| Crystal | Case | Method | Remark | Result |
|---|---|---|---|---|
| θ-TaN(0001) bearing a full NH overlayer in the N sites of the following layer | reaction Mo(CO)6 → Mo(CO)5* + CO, 0.89 nm² cell, gas at 10 Pa | transition-state theory on optB88-vdW//r2SCAN+rVV10 | r2SCAN+rVV10 missed its lab check on sticking probabilities; a structure isn't fully relaxed; its electronic state is in doubt | Arrhenius activation energy of the reaction from the adsorbed state at 250 °C 1.28 eV; common logarithm of the forward reaction rate coefficient (per second, from the adsorbed state) at 250 °C 1.6; decadic logarithm of the reaction probability per incident molecule at 250 °C -10.9 |
| amorphous Al2O3 surface with an OH density of 7.2 nm⁻² | reaction O-H* + MoF6 → O-MoF5* + HF at a full inhibitor layer of bis(dimethylamino)dimethylsilane (bound by SiMe2(NMe2)2 + H* → SiC4H12N* + C2H7N; 1.8 per nm²), less one molecule per cell,, 1.11 nm² cell | r2SCAN+rVV10 | not checked against measurements; one patch of a glass that a learned potential made; the slab has a lower form | E_TS(inhibited) − E_TS(uninhibited), each at its best site -0.03 eV |